Q: What does r2SCAN give for a Zn atom (bonded to 5 O; to 4 O without the defect; 3.83 Å from the defect) at interstitial H (charge -1; as H on metal; nearest metals Zn at 1.8 Å, In at 1.9 Å, Zn at 2.5 Å, In at 3.4 Å and Zn at 3.5 Å) in amorphous InGaZnO4 quenched at 3 K/ps (remark: such values missed their lab check; a learned potential made the glass; usually not the lowest form at this charge; includes a lasting rearrangement of the glass)?
A: The ⁶⁷Zn quadrupolar coupling constant C_Q is 25.9 MHz and the asymmetry ηQ of the quadrupole coupling tensor is 0.60.

Task: estimate the HSE06//r2SCAN+rVV10 result for the reaction O(surface) + 2 HF(g) → 2 F(surface) + H2O(g) on SiO2(0001) (α-quartz, initially bare, Si-O-Si terminated) after O → 2 F substitution at 0.7 sites/nm² (cell area 1.44 nm²) (remark: not checked against measurements).
Answer: average ΔE of reaction over the coverage range from zero to the present coverage -1.73 eV